Simulation summary

Within PBEsol+D3(BJ), a sheet of CuInP2Se6 (P-31c) (2 layers thick) is found to have a calculated smallest direct gap of 0.803 eV.
Experimentally, SiC (cubic, F-43m) has a smallest direct gap of 6.0 eV (300 K). 2H-SiC was studied in HSE06@PBE, where its calculated smallest direct gap equals 5.071 eV.
When bulk InGaP2 (R3m) is measured, the band gap is 1.8 eV (spontaneously ordered sample, approximate value). Within LDA, CuPt-ordered InGaP2(11-20) (8.1 Å thick layer) is found to have a calculated smallest direct gap of 1.358 eV.
Within r2SCAN, the (11-20) surface of CdHg2SeTe2 (P3m1) (6.9 Å film) is found to have a calculated smallest direct gap of 1.266 eV.